Simulation summary

r2SCAN+rVV10 gives a F interstitial defect (F_i) in wurtzite CdTe in P63mc a relaxation volume of one F interstitial of -2.0 Å3 and a change in total magnetic moment of the cell on adding one F atom of 0.00 μ_B.

DFT-r2SCAN gives a F interstitial defect (F_i) in CuGe12Si16P3 in P1 a relaxation volume of one F interstitial of 7.1 Å3 and a change in total magnetic moment of the cell on adding one F atom of 0.00 μ_B.

DFT-r2SCAN predicts that interstitial F in Ba2Y2O5 in C2/m has a relaxation volume of one F interstitial of 4.0 Å3 and a change in total magnetic moment of the cell on adding one F atom of 0.02 μ_B.

DFT-r2SCAN predicts that interstitial F in Ni2GeSi in P21/m has a relaxation volume of one F interstitial of 16.4 Å3 and a change in total magnetic moment of the cell on adding one F atom of 0.00 μ_B.

r2SCAN+rVV10 gives a F interstitial defect (F_i) in Hg2BeTe3 in Cmc21 a relaxation volume of one F interstitial of 2.8 Å3 and a change in total magnetic moment of the cell on adding one F atom of 0.00 μ_B.

DFT-r2SCAN predicts that a F interstitial defect (F_i) in In4As3P in P-43m has a relaxation volume of one F interstitial of 3.3 Å3 and a change in total magnetic moment of the cell on adding one F atom of 0.00 μ_B.

DFT-r2SCAN predicts that interstitial F in Mg2Cd3In6 in P-1 has a relaxation volume of one F interstitial of 12.9 Å3 and a change in total magnetic moment of the cell on adding one F atom of 0.00 μ_B.

DFT-r2SCAN predicts that a F interstitial defect (F_i) in Pb2ZrTiO6 in P4mm (remark: with one O atom pushed out of its site) has a relaxation volume of one F interstitial of 2.3 Å3.

DFT-r2SCAN predicts that a F interstitial defect (F_i) in Fe2CoSn3 in Cmmm has a relaxation volume of one F interstitial of 2.7 Å3 and a change in total magnetic moment of the cell on adding one F atom of -0.61 μ_B.

DFT-r2SCAN gives interstitial F in CoNi7Si8 in P-1 a relaxation volume of one F interstitial of 15.4 Å3 and a change in total magnetic moment of the cell on adding one F atom of 0.00 μ_B.

DFT-r2SCAN predicts that a F interstitial defect (F_i) in SiO2 in C2/m has a relaxation volume of one F interstitial of -53.7 Å3 and a change in total magnetic moment of the cell on adding one F atom of 1 μ_B.

DFT-r2SCAN gives a F interstitial defect (F_i) in Fe5Ge in P-3m1 a relaxation volume of one F interstitial of 15.3 Å3 and a change in total magnetic moment of the cell on adding one F atom of 1.62 μ_B.